First-principles data

[PBEsol+DMFT] tetragonal C1 Co1 Ho1 (space group P4_2/mmc, #131): largest long-lived d-shell local moment in the paramagnetic state = 0.600 Bohr magnetons, maximum short-time (τ = 0) d-shell moment = 1.526 Bohr magnetons, m*/m_band = 2.115
[PBEsol+DMFT] RuOCl2 (space group Immm): largest long-lived d-shell local moment in the paramagnetic state = 0.037 Bohr magnetons, maximum short-time (τ = 0) d-shell moment = 1.506 Bohr magnetons, m*/m_band = 1.181
[PBEsol+DMFT] trigonal S2 Se2 Sn1 V1 (space group P-3m1, #164): largest long-lived d-shell local moment in the paramagnetic state = 0.826 Bohr magnetons, maximum short-time (τ = 0) d-shell moment = 1.959 Bohr magnetons, m*/m_band = 1.798
[PBEsol+DMFT] hexagonal O1 Sc2 Ti1 (space group P6_3/mmc, #194), (0001) biaxial strain, ε = +1%: largest long-lived d-shell local moment in the paramagnetic state = 0.210 Bohr magnetons, maximum short-time (τ = 0) d-shell moment = 1.684 Bohr magnetons, m*/m_band = 1.116